formula	symmetry	theory	remark	formation energy [eV per atom]
TaGe	F-43m	r2SCAN meta-GGA	-	0.98
ordered Ge₀.₇₅Sn₀.₂₅S₀.₅Te₀.₅	P4/mmm	DFT-LDA	doubtful: it includes the strain energy of another functional's geometry	-0.11
PbSi₂N₄	I4̄2d	PET-OMat-S (machine-learned potential)	-	-0.31
HfTi2NiSi4	Pm	DFT (PBEsol)	doubtful: it includes the strain energy of another functional's geometry	-0.62
ScAlB₄	Pmmm	RPBE	doubtful: it includes the strain energy of another functional's geometry	-0.45
Pb₂CuO₂Br	R3̄m	revTPSS	doubtful: it includes the strain energy of another functional's geometry	-0.83
Th₂Ga	I4/mcm	PET-MAD-S 1.6 (machine-learned potential)	-	-0.47
YAl3N4	Pm	DFT (PBEsol)	-	-1.40